Simulation summary

EuVF6 (space group R-3) | r²SCAN+U | reflectance (450 nm): 5 % | reflectance (550 nm): 4 % | reflectance (633 nm): 4 % | reflectance (650 nm): 4 %
Ba2Cu2ZrS5 (space group C2/m) | DFT (r2SCAN) | bulk over shear modulus: 1.75 | longitudinal sound speed: 4.65 km/s | transverse sound speed: 2.65 km/s | mean sound speed: 2.95 km/s | Debye temperature: 311 K | minimum lattice thermal conductivity: 0.70 W/(m K)
Pt9Sn2Sb (space group P4/mmm) | DFT (r2SCAN) | plasma frequency: 2.58 eV | rms Fermi velocity: 3.89 ×10⁵ m/s | resistivity times mean free path: 30.6 ×10⁻¹⁶ Ω m² | lowest plasma frequency: 2.12 eV | highest plasma frequency: 2.78 eV | resistivity times mean free path along best axis: 27.0 ×10⁻¹⁶ Ω m²
VFeRuAl (space group F-43m) | DFT (r2SCAN) | mean Bader basin volume (V): 9.1 Å³ | mean Bader basin volume (Fe): 14.4 Å³ | mean Bader basin volume (Ru): 20.9 Å³ | mean Bader basin volume (Al): 5.1 Å³